{"formula": "MoNbSe4", "sg": "P-6m2", "xc": "PBE+D3(BJ)", "ΔHf [eV/atom]": -0.75}